Simulation summary

When NiSe (phase not stated) is measured, the formation enthalpy is -14.1 kcal/mol, or -0.306 eV/atom (298 K). According to r2SCAN+rVV10, millerite-type NiSe has an E_f of -0.35 eV atom⁻¹. At the DFT-HSE06 level, Ca3Tc2O7 [Cmc2_1, #36] shows a HSE06 Young's modulus of 199 GPa, an elastic shear modulus of 76.5 GPa, a bulk modulus calculated with the HSE06 hybrid functional of 166 GPa and a ν_poly of 0.300. At the DFT-r2SCAN level, a (2 0 1)-oriented surface of BaPtGe [P2_13, #198] shows a surface energy γ of 0.87 J/m2. According to DFT-r2SCAN, ThMg2Si2 [P-3m1, #164] has a calculated E_g (direct) of 0.40 eV. According to DFT-r2SCAN, Rb2P2S6 [Immm, #71] has a volume of 28.3 Å³ per atom. According to derived from DFT (r2SCAN), diamond cubic Si [Fd-3m] has an energy gap E_g of the r²SCAN calculation used as input to G₀W₀ of 0.77 eV. According to r2SCAN+U, tetragonal spinel CoMn2O4 (remark: without LO-TO splitting) has a highest optical phonon frequency at Γ of 659 1/cm. According to DFT-r2SCAN, the (116) surface of Be2SnGeP4 [I-4] has a surface energy γ of 1.13 J/m2. At the DFT-r2SCAN level, Ti2V2Co [I4/mmm, #139] shows a calculated bandgap of 0.00 eV. At the DFT-r2SCAN level, Cu2Sb-type MnAlGe [P4/nmm] shows a bulk modulus B of 110 GPa. At the DFT-HSE06 level, PbZr2O2 [I4/mmm, #139] shows a calculated bandgap of 0.00 eV. According to DFT-r2SCAN, Sc3Ir4Zn [Im-3m, #229] has a net spin moment of 0.00 μB per atom. According to DFT-r2SCAN, a (1 5 1)-oriented surface of Ta5B6 [Cmmm, #65] has a surface energy γ of 3.19 J/m2. At the DFT-r2SCAN level, ScAuSi [P-6m2, #187] shows an E_f of -0.81 eV atom⁻¹. According to revTPSS, ScFeCo2 [R-3m] has a ρ of 6.95 g/cc and a density of states at the Fermi level of 0.80 per eV per atom. According to DFT-r2SCAN, Nb7Ru6B8 [P6/m] has a net spin moment of 0.00 μB per atom. According to the RPA on formation and cohesion (on r2SCAN's orbitals), YZn10Al2 [Fmmm] has a RPA atomization energy per atom of 1.84 eV atom⁻¹ and an E_f (RPA) of -0.17 eV atom⁻¹. At the r2SCAN+U level, FeGa2O4 [Imma] shows an elastic shear modulus of 78 GPa and an E-modulus of 207 GPa. At the DFT-r2SCAN level, a (1 5 0)-oriented surface of CaGa [Cmcm, #63] shows a work function Φ of 2.90 eV. At the G₀W₀@r2SCAN (with r2SCAN's spin-orbit coupling added) level, As2Se3 [C2/m, #12] shows a calculated smallest direct gap from G0W0 with spin-orbit coupling of 1.07 eV and a calculated offset of the smallest direct gap above the band gap in G0W0 with SOC of 0.02 eV. In experiments on CoF2 (P42/mnm), the formation enthalpy is -666 kJ/mol (tetragonal). At the DFT-HSE06 level, CoF2 [P42/mnm] shows an E_f of -2.52 eV atom⁻¹. At the r2SCAN+DMFT at 600 K with a fixed double counting level, ZrTa2C2 [C2/c] shows a smaller of the magnetic-ion shares of the valence and conduction band edge states in DMFT, taken as 0 when no gap exists or a wide band sets it of 0.00 %. At the r2SCANh level, CaZnO2 [Pnma] shows a net spin moment of 0.00 μB per atom. According to DFT-r2SCAN, Zr2GaN [P6_3/mmc, #194] has a ρ of 6.86 g/cc, a signed distance to the hull of all other phases (positive above) of 69 meV per atom, a crystal binding energy relative to isolated atoms of 6.02 eV atom⁻¹ and a density of states at the Fermi level of 0.31 per eV per atom. According to DFT-r2SCAN, the (310) surface of Fe13Ga3 [Pm-3m] has a surface energy γ of 2.21 J/m2. According to DFT-r2SCAN, Cs2RuO4 [Pnma] has an elastic shear modulus of 10 GPa and an E-modulus of 26 GPa. According to the RPA on formation and cohesion (on r2SCAN's orbitals), Hf2AlB6 [P6/mmm] has a RPA atomization energy per atom of 6.15 eV atom⁻¹ and an E_f (RPA) of -0.649 eV atom⁻¹. At the r2SCANh level, Ca4ZnO5 [R-3m, #166] shows a calculated E_g (direct) of 4.86 eV, a ρ of 3.97 g/cc and a signed distance to the hull of all other phases (positive above) of 55 meV per atom. At the DFT-r2SCAN level, Ba4Nd2Cu6O13 [Fmmm, #69] shows an elastic shear modulus of 51 GPa and an E-modulus of 132 GPa. At the DFT-r2SCAN level, CrAlGe [F222] shows a volume of 14.5 Å³ per atom. At the r2SCAN+rVV10 level, BiSc(BO3)2 [R-3] shows a ρ of 5.46 g/cc, a signed distance to the hull of all other phases (positive above) of 3 meV per atom and a crystal binding energy relative to isolated atoms of 6.33 eV atom⁻¹. At the r2SCAN+rVV10 level, MgCoNi [Amm2, #38] shows an E_f of -0.05 eV atom⁻¹.